- AuBO2 (Fmmm): DFT-HSE06 electron effective mass m* 0.87 m0
- MgCd<sub>2</sub>Zn<sub>5</sub>O<sub>8</sub> (P3m1, No. 156): DFT-r2SCAN electron effective mass m* 0.18 m0
- MgBiAsO<sub>4</sub> (Cm, No. 8): DFT-PBEsol electron effective mass m* 0.49 m0
- Rb<sub>2</sub>ZrCl<sub>4</sub>Br<sub>2</sub> (I4/mmm, No. 139): DFT-HSE06 (remark: doubtful) electron effective mass m* 1.65 m0
- CaSnSe2 (R-3m): DFT-r2SCAN electron effective mass m* 0.23 m0
- BaCa<sub>2</sub>Sb<sub>2</sub> (P-3m1, No. 164): SCAN electron effective mass m* 0.53 m0
- PbCd3SSe3 (Pmm2): OFR2 electron effective mass m* 0.45 m0
- BaHfN<sub>2</sub> (I-42d, No. 122): OFR2 (remark: doubtful) electron effective mass m* 0.36 m0
- Cs<sub>2</sub>AcLaSe<sub>2</sub>S<sub>2</sub> (P2/m, No. 10): DFT-PBEsol electron effective mass m* 0.54 m0
- Ga<sub>2</sub>Te<sub>2</sub>S (Cc, No. 9): DFT-PBEsol electron effective mass m* 0.37 m0
- NaBaAgSnTe<sub>4</sub> (I-4, No. 82): TASK electron effective mass m* 0.75 m0
- NaRa<sub>2</sub>O<sub>6</sub>Br (Fm-3m, No. 225): DFT-PBEsol electron effective mass m* 0.41 m0
- Sn<sub>2</sub>Pt<sub>2</sub>S<sub>4</sub>TeSe<sub>3</sub> (Cm, No. 8): rVV10 (remark: doubtful: the gap is so narrow that the bands may be inverted) electron effective mass m* 0.62 m0
- RbKCd<sub>2</sub>Sb<sub>2</sub> (P-3m1, No. 164): DFT-r2SCAN electron effective mass m* 0.04 m0
- Ag2HgSiS4 (Pmn21): DFT-r2SCAN electron effective mass m* 0.20 m0
- Ca<sub>4</sub>SiGe (R-3m, No. 166): HLE17 electron effective mass m* 0.64 m0
- Al<sub>2</sub>InGa<sub>2</sub>As<sub>5</sub> (Cm, No. 8): DFT-PBEsol electron effective mass m* 0.05 m0
- SnHgS<sub>2</sub> (P-3m1, No. 164): DFT-r2SCAN electron effective mass m* 0.33 m0
- Ba<sub>2</sub>YTaO<sub>6</sub> (C2/m, No. 12): SCAN electron effective mass m* 0.66 m0
- Bi<sub>2</sub>OSe<sub>2</sub> (Cmc2<sub>1</sub>, No. 36): DFT (LDA) (remark: doubtful) electron effective mass m* 0.27 m0
- SrCd<sub>2</sub>O<sub>3</sub> (Immm, No. 71): AK13 electron effective mass m* 0.32 m0
- Be<sub>3</sub>CdZn<sub>3</sub>Te<sub>7</sub> (R3m, No. 160): r²SCAN+D3(BJ)-ATM electron effective mass m* 0.18 m0
- SrZnSi<sub>2</sub>N<sub>4</sub> (I-4, No. 82): DFT-PBEsol electron effective mass m* 0.33 m0
- Sn<sub>2</sub>ZrS<sub>4</sub>Se<sub>2</sub> (P3m1, No. 156): rVV10 electron effective mass m* 0.52 m0
- MgZn<sub>2</sub>S<sub>2</sub>Te (P3m1, No. 156): TASK electron effective mass m* 0.26 m0
- GaSeI (C2/m): DFT (LDA) (remark: doubtful) electron effective mass m* 0.34 m0
- CdHgZnSe<sub>3</sub> (Imm2, No. 44): DFT-r2SCAN electron effective mass m* 0.06 m0
- Sr<sub>2</sub>AgAuO<sub>4</sub> (C2/m, No. 12): r²SCAN+D4 electron effective mass m* 0.36 m0
- Bi<sub>2</sub>Sb<sub>2</sub>STe<sub>5</sub> (R3m, No. 160): rVV10 (remark: doubtful: the gap is so narrow that the bands may be inverted) electron effective mass m* 0.13 m0
- CsRbH2Br4 (I422): WC electron effective mass m* 0.34 m0
- MgZn<sub>3</sub>Hg<sub>2</sub>O<sub>6</sub> (Pm, No. 6): r²SCAN+D3(BJ)-ATM electron effective mass m* 0.30 m0
- LiAsCO (Cmcm): DFT (LDA) electron effective mass m* 0.85 m0